Simulation summary

According to r²SCAN, a (0001)-oriented Sn₂V surface (P6₄22) (d_slab = 12.1 Å) (remark: doubtful) has a net magnetic moment of 0.55 μB/atom.